According to r²SCAN, O4 Ru1 Zn1 (space group P2/c) has an enthalpy of formation of -1.12 eV/atom.